Zn6S3Se2Te [P3m1], +1.5% biaxial strain in the (0001) plane by r²SCAN -> strain-induced change in total energy 4.100 meV per atom, average in-plane stress (tensile positive) 1.938 GPa
Sn₃CaBaO₈ [Cm] by MACE-MPA-0+D3(BJ) (machine-learned potential) -> bulk modulus B 104 GPa
KIF₂ [P6₃/mmc] by HSE06 -> ρ 3.170 g/cm^3, mean NN distance 2.267 Å, a 4.424 Å, mean bond length between the K site and its 6 nearest neighbours 2.762 Å
InAgPdAu [Pmmm] by GGA-PBEsol -> wavenumber of the lowest-lying optical phonon at the Brillouin zone centre (negative if imaginary) 88.44 cm-1
InGa2AlP2As2 [Cm] by r²SCAN -> E_form -0.49 eV per atom
TlHgRhI6 [P312] by GGA-PBEsol -> calculated lowest direct bandgap 0.973 eV
Ge₆SiO₈ [F-43m] by r²SCAN -> conduction-band effective mass 0.57 m_e
calcium fluoride [P4₂/mnm] by RPA@r2SCAN -> E_form -4.11 eV per atom; vs measured: CaF2 (Fm-3m): formation enthalpy -1220 kJ/mol (298 K)
ZnPb₄TeSe₄ [I4/m] by PET-OMAD-S (machine-learned potential) -> isotropic shear modulus μ (Hill approximation) 11.82 GPa, Young's modulus (Voigt–Reuss–Hill average) 32.57 GPa, elastic modulus C11 86.18 GPa, elastic modulus C12 35.28 GPa, elastic modulus C13 11.53 GPa, elastic modulus C33 111.7 GPa
bismuth oxyselenide [I4/mmm] by DD-RSH-CAM -> calculated lowest direct bandgap 2.095 eV
Si₄C₃Ge [Pmm2], (001) biaxial strain, ε = -1% by rev-vdW-DF2 -> DOS within ~0.2 eV of EF 0.105 states/eV per atom, average in-plane stress (tensile positive) -3.098 GPa
PbC₂Si₅ [Cm] by r²SCAN (remark: without LO-TO splitting) -> highest phonon wavenumber at q = 0 (without LO–TO splitting) 816 cm-1
NaLuPoTe [P3m1], 3 + 3 superlattice by GGA-PBEsol -> ⟨ε∞⟩ 8.691, directionally averaged long-wavelength refractive index 2.948
AuAgBa₂O₄ [C2/m], same cell size and shape as Sr₂AgAuO₄ by CAM-B3LYP -> calculated VBM–CBM gap 5.83 eV
HgGa2SnAs4 [I-42m] by GGA-PBEsol -> calculated VBM–CBM gap 0.00 eV
Sn₂Si₂CGe₃ [Amm2], uniaxial strain ε = -4.5% along [001] by r²SCAN -> mean atomic volume 21.2 Å³ per atom
Zn2ScNO2 [Cmc21] by GGA-PBEsol -> isotropic shear modulus μ (Hill approximation) 36.06 GPa, Young's modulus (Voigt–Reuss–Hill average) 98.82 GPa, polycrystalline Poisson's ratio ν (Hill average) 0.370, polycrystalline longitudinal elastic wave velocity vl 5.922 km s⁻¹, vt (polycrystal) 2.687 km s⁻¹
Al₃InP₂SbAs [Amm2], P = 1.5 GPa by GFN1-xTB (tight binding) -> mean atomic volume 22.2 Å³ per atom
ordered Hf₀.₇₅Zr₀.₂₅H₂ [I4/mmm] by r²SCAN -> ρ 10.09 g/cm^3, mean NN distance 2.037 Å, a 4.913 Å, unit-cell edge length c 8.652 Å, mean nearest-neighbour (NN) distance of zirconium for a coordination number of 8 2.073 Å, mean nearest-neighbour (NN) distance of hafnium for a coordination number of 8 2.037 Å
InZnAgPd [F-43m] by PET-OMAD-S (machine-learned potential) -> bulk modulus B 116 GPa
YbNi2Si2 [I4/mmm], +1.5% biaxial strain in the (100) plane by r²SCAN -> ρ 7.713 g/cm^3, mean NN distance 2.430 Å, longest Yb–neighbour distance in the first coordination sphere 3.149 Å
RuFrF₆ [R-3] by GGA-PBEsol -> ρ 4.779 g/cm^3, mean NN distance 2.035 Å, mean shortest distance from F to any other atom 1.869 Å
Cu2GaAlTe2Se2 [C2] by r²SCAN -> mean bond length between the Te site and its 4 nearest neighbours 2.583 Å
Y₆C₃Se₂S [C2/m], (001) biaxial strain, ε = +0.5% by PET-MAD-S 1.6 (machine-learned potential) -> mean atomic volume 20.0 Å³ per atom